Computed values

crystal & symmetry & measured & theory & result \\
\hline
Hf3BC2 & I4/mmm & - & PET-OMAD-S (machine-learned potential) & shear modulus (Hill average) 134.8 GPa; Young's modulus (Hill average) 335.8 GPa; elastic constant C11 387.3 GPa; elastic constant C12 178.7 GPa; elastic constant C13 90.77 GPa; elastic constant C33 485.8 GPa \\
LiPbBr$_{3}$ & Pm$\bar{3}$m & - & SevenNet-l3i5 (machine-learned potential) & shear modulus (Hill average) 6.40 GPa; Young's modulus (Hill average) 17.06 GPa; elastic constant C11 43.14 GPa; elastic constant C12 3.92 GPa; elastic constant C44 2.31 GPa; Poisson's ratio (Hill average) 0.333 \\
Hg$_{4}$S$_{2}$TeSe & P$\bar{4}$m2 & - & Stillinger-Weber (force field) & shear modulus (Hill average) 18.25 GPa; Young's modulus (Hill average) 49.27 GPa; elastic constant C11 76.22 GPa; elastic constant C12 38.54 GPa; elastic constant C13 47.16 GPa; elastic constant C33 75.62 GPa \\
CsCl-type CoAl & - & Young's modulus = 294 GPa (B2) & PET-OMat-S (machine-learned potential) & shear modulus (Hill average) 101.8 GPa; Young's modulus (Hill average) 256.1 GPa; elastic constant C11 260.2 GPa; elastic constant C12 133.9 GPa; elastic constant C44 140.2 GPa; Poisson's ratio (Hill average) 0.258 \\
Ta2NbN3 & P-6 & - & PET-MAD-S 1.6 (machine-learned potential) & shear modulus (Hill average) 167.9 GPa; Young's modulus (Hill average) 417.6 GPa; elastic constant C11 475.2 GPa; elastic constant C12 214.0 GPa; elastic constant C13 115.7 GPa; elastic constant C33 597.9 GPa \\
ordered Na$_{0.8}$Li$_{0.2}$F & I4/mmm & - & PBE & shear modulus (Hill average) 30.93 GPa; Young's modulus (Hill average) 76.03 GPa; elastic constant C11 85.72 GPa; elastic constant C12 28.54 GPa; elastic constant C13 24.73 GPa \\
C15 ScAl2 & Fd-3m & - & PET-OMAD-S (machine-learned potential) & shear modulus (Hill average) 60.30 GPa; Young's modulus (Hill average) 144.7 GPa; elastic constant C11 167.9 GPa; elastic constant C12 36.33 GPa; elastic constant C44 56.89 GPa; Poisson's ratio (Hill average) 0.199 \\
ordered Hf$_{0.5}$Ti$_{0.5}$O$_{2}$ & P$\bar{3}$m1 & - & PBE+D3(BJ) & shear modulus (Hill average) 38.03 GPa; Young's modulus (Hill average) 96.15 GPa; elastic constant C11 339.5 GPa; elastic constant C12 89.07 GPa; elastic constant C13 8.43 GPa \\
SiC & R$\bar{3}$m & SiC (phase not stated): shear modulus = 186 GPa; SiC (α, P63mc): Young's modulus = 414 GPa (ceramic) & r2SCAN & shear modulus (Hill average) 177.1 GPa; Young's modulus (Hill average) 412.2 GPa; elastic constant C11 497.5 GPa; elastic constant C12 77.53 GPa; elastic constant C13 42.12 GPa \\
NbFeSb & F-43m & - & WC & shear modulus (Hill average) 85.76 GPa; Young's modulus (Hill average) 222.3 GPa; elastic constant C11 340.1 GPa; elastic constant C12 102.6 GPa; elastic constant C44 68.81 GPa \\
RuNiGe4 & R-3m & - & PET-OMat-S (machine-learned potential) & shear modulus (Hill average) 22.46 GPa; Young's modulus (Hill average) 63.45 GPa; elastic constant C11 146.3 GPa; elastic constant C12 113.4 GPa; elastic constant C13 97.97 GPa; elastic constant C33 173.3 GPa \\
MgCdS2 & R3m & - & PBEsol+D3 & shear modulus (Hill average) 16.41 GPa; Young's modulus (Hill average) 45.27 GPa; elastic constant C11 91.61 GPa; elastic constant C12 52.35 GPa; elastic constant C13 45.58 GPa \\